stishovite (O<sub>2</sub>Si) [P4<sub>2</sub>/mnm] / revPBE+D3(BJ) (remark: doubtful: it includes the strain energy of another functional's geometry) / ΔE (vs. P41212 phase): 37.84 meV per atom